Simulation summary

## Mn7As10O18Cl8 (P-1)
r2SCAN+U+rVV10 results
density: 3.85 g/cm³
energy above competing phases: 10 meV/atom